Simulation summary

aqueous oxidation of the Ge-H bond of GeH(GeH3)2-H (a cluster model of germanium) by H2O2 with HCl, 3 further explicit waters, etchant at 1 mol/L, its parts already together, one-step oxidation; r2SCAN-D4/SMD//B3LYP-D4 (remark: this method missed its lab check); Gibbs energy of the reactant complex relative to the separated reactants (25 °C): 27.5 kJ/mol; Gibbs energy of the transition state relative to the separated reactants (Ge-O forms, H-O forms, Ge-H breaks and O-O breaks, 25 °C): 74.1 kJ/mol; Gibbs energy of the product complex relative to the separated reactants (25 °C): -354.1 kJ/mol
In-Ga-Zn oxide (amorphous, 5:1:3 metal atomic ratio), Zn atom (bonded to 4 O; 3.68 Å from the defect) at an O vacancy (charge 0; the missing O was bonded to 2 In, 1 Ga and 1 Zn; nearest metals Ga at 1.8 Å, In at 2.1 Å, In at 2.1 Å, Zn at 2.5 Å and Ga at 3.5 Å); HSE06 on r2SCAN geometries (remark: such values missed their lab check; a learned potential made the glass; the sign means little, as η is near 1); quadrupole coupling C_Q of ⁶⁷Zn: 16.9 MHz
rock salt GaN with Mg on 8.33% of the cation sites and Hf on 8.33% of the cation sites, stress-free, one quasi-random Ga40Mg4Hf4N48 cell; LDA (remark: not checked against measurements); lattice constant a: 4.228 Å
reaction between H3PO4 and Al(OH)2(SbH2)(H2O) in aqueous solution giving P(O)(OH)2(OAl(OH)2(H2O)) and SbH3, undissociated molecules at 1 mol/L in pure water, no explicit solvent; LC-ωPBE-D3(BJ)/SMD//B3LYP-D4 (remark: checked against only a few measurements); Gibbs energy of reaction at 25 °C: -118.7 kJ/mol
gas-phase reaction SnMe3(O2CH) → SnMe3 + O2CH; a collision-limit estimate on PBE0-D3(BJ) (remark: not checked against measurements); log10 of an upper bound on the high-pressure rate constant in s⁻¹ (200 °C): -24.2; log10 of an upper bound on the high-pressure rate constant in s⁻¹ (300 °C): -16.6; log10 of an upper bound on the high-pressure rate constant in s⁻¹ (400 °C): -11.3
reaction Ir(hfac)(CO)2* + O* → Ir(hfac)(CO)* + CO2* on Ir(111), hfac: hexafluoroacetylacetonate; rev-vdW-DF2 (remark: this method puts whole depositions too far uphill); reaction energy (each species adsorbed separately): 0.63 eV
polar orthorhombic (Pca21) Hf0.5Zr0.5O2 with Ge on 6.25% of the cation sites and uncompensated vacancies on 3.12% of the O sites, stress-free, one quasi-random Hf15Zr15Ge2O62 cell, single domain, axis 1 the long one and 3 along the polarization as counted from fluorite; HSE06 (remark: not checked against measurements); piezoelectric constant e31: -1.95 C/m²; piezoelectric constant e32: -1.61 C/m²; piezoelectric constant e15: -0.40 C/m²; piezoelectric constant e24: 0.50 C/m²
AbA-CaC-AbA-BaB stacking polytype of 4-layer MoS2, sites lettered from the bottom, anions in capitals; r2SCAN+rVV10 (remark: not checked against measurements); valence band maximum relative to the vacuum above (at Γ): -5.564 eV; share of the valence band maximum on layer 1 from the bottom: 10 %; share of the valence band maximum on layer 2 from the bottom: 36 %; share of the valence band maximum on layer 3 from the bottom: 43 %; share of the valence band maximum on layer 4 from the bottom: 11 %; conduction band minimum relative to the vacuum above (at K): -4.443 eV
TaF5/Si(100) adsorption system, bare p(2×2) substrate with buckled dimers, coverage 0.85 per nm², intact; HSE06-D3//r2SCAN+rVV10 (remark: the same calculation in r2SCAN+rVV10 missed its lab check; partly dissociated, with a bond stretched by over 18%; counts from the monomer, though the vapour can be largely dimers); adsorption energy (negative if bound): -1.78 eV
CH3CH2CH3 adsorbed on Al-terminated θ-CuAl2(001); rev-vdW-DF2; C-C bond length within the adsorbate: 1.53 Å
β-silicon nitride, niobium at the silicon position, net spin 1 μB at charge 0 and 2 μB at charge -1; DD-r2SCAN (remark: such barriers missed their lab check, and real ones can be far lower); Marcus capture barrier (electron capture at charge 0): 0.86 eV
amorphous Al2O3 on monolayer MoS2, Al atom (bonded to 4 O at 1.70 to 1.81 Å; 2.0 Å into the amorphous Al2O3 from the interface) in a stack; HSE06 ΔSCF on HSE06+D3(BJ) geometries (remark: atoms' shifts narrowly missed their lab check; one small model of the interface; the frozen core made Al's shifts 12% off in test molecules); core-level Al 2p binding-energy shift (relative to the mean line inside the amorphous Al2O3): -0.83 eV
bare copper(111), reaction Hf(NMe2)4 → Hf(NMe2)3* + NMe2* (Hf(NMe2)4 = tetrakis(dimethylamido)hafnium) at a full inhibitor layer of ethanol (bound by EtOH → C2H5O* + ½ H2; 4.7 per nm²), less one molecule per cell,, 1.48 nm² cell, gas at 10 Pa; transition-state theory on rev-vdW-DF2//r2SCAN+rVV10 (remark: not checked against measurements; an unconfirmed saddle; the inhibitors move aside, over an unknown barrier; with estimated vibrations); log10 of the rate constant of the reaction from the adsorbed state in s⁻¹ (250 °C): 3.9
NaAg2 (space group #227), r2SCAN structure; PBEsol + Boltzmann transport with a constant mean free path (remark: not checked against measurements); transverse orbital magnetoresistance Δρ/ρ (averaged over three axes, with field times mean free path at 100 T nm): 1.1 %; transverse orbital magnetoresistance Δρ/ρ (averaged over three axes, with field times mean free path at 1000 T nm): 36 %; longitudinal orbital magnetoresistance Δρ/ρ (averaged over three axes, with field times mean free path at 100 T nm): 0.42 %; longitudinal orbital magnetoresistance Δρ/ρ (averaged over three axes, with field times mean free path at 1000 T nm): 22 %
AlHMe2 adsorbed on fluorinated α-Al2O3(0001), with 15.3 bridging F per nm², coverage 0.73 per nm², intact; HSE06-D3//r2SCAN+rVV10 (remark: not checked against measurements; counts from the monomer, though the vapour can be largely dimers); adsorption energy (negative if bound): -0.46 eV
anti-aligned HfSe2 bilayer in the AbC AcB registry, at -2% biaxial strain, sites lettered from the bottom, anions in capitals; rev-vdW-DF2 with spin-orbit coupling (remark: not checked against measurements; rough, as the gap is nearly or fully closed); valence band maximum relative to the vacuum above (at Γ): -5.213 eV; share of the valence band maximum on layer 1 from the bottom: 52 %; share of the valence band maximum on layer 2 from the bottom: 48 %; conduction band minimum relative to the vacuum above (at M): -5.223 eV; share of the conduction band minimum on layer 1 from the bottom: 1 %; share of the conduction band minimum on layer 2 from the bottom: 99 %